First-principles data

| crystal | space group | functional | bulk elastic modulus [GPa] |
|---|---|---|---|
| Ni2Pt3PdCo2 | Amm2 | PET-OMat-S (machine-learned potential) | 177 |
| Ba2Mg4Pb3Sb | P-4m2 | PET-OMat-S (machine-learned potential) | 33 |
| AlScIn4N6 | Cm | MACE-MPA-0 (machine-learned potential) | 121 |
| ordered Pt2Si0.5Ge0.5 | Cmmm | PET-OMAD-S (machine-learned potential) | 204 |
| SnHf2GeO8 | Immm | MACE-MPA-0 (machine-learned potential) | 185 |
| PbGeSi4C4Sn2 | Cm | PET-OMAD-S (machine-learned potential) | 57 |
| Al4Ag3CuSc8 | Pm-3m | SevenNet-l3i5 (machine-learned potential) | 77 |
| ordered Cd0.25Hg0.75Se | P-43m | Stillinger-Weber (force field) | 52 |
| LiSc2NbO6 | Pm | SevenNet-0 (machine-learned potential) | 73 |
| TiHfSrBaO6 | F-43m | GGA-PBE | 163 |
| ScAlB2N4 | Pm | PET-MAD-S 1.6+D3(BJ) (machine-learned potential) | 217 |
| zincblende Si0.5Ge0.5 | F-43m | r²SCAN | 85 |
| ordered GaSb0.75As0.25 | P-43m | PET-OMat-S (machine-learned potential) | 47 |
| MoNbN2 | Imm2 | SevenNet-l3i5 (machine-learned potential) | 286 |
| GeSi3 | P3m1 | GFN1-xTB (tight binding) | 81 |
| AlIn4As2Sb3 | Cm | PET-MAD-S 1.6 (machine-learned potential) | 49 |